First-principles data

rh-indium oxide was studied in HSEsol, where its calculated electronic band gap equals 2.61 eV. As measured, it has an optical gap of 3.7 eV (corundum (α)). the CaMgF<sub>4</sub>(010) surface [Cmmm] (3.6 Å thick layer) was studied in HSE06@PBE, where its calculated electronic band gap equals 6.02 eV. Within HSE06@PBE, the (100) surface of alpha-cristobalite SiO2 [P43212] (10.1 Å film) is found to have a calculated electronic band gap of 4.25 eV. Experiment gives bulk SiO2 (α-quartz, P3121) a band gap of 8.9 eV. the MgZnTe<sub>2</sub>(11-20) surface [R3m] (8.8 Å thick layer) was studied in HSEsol, where its calculated electronic band gap equals 2.92 eV.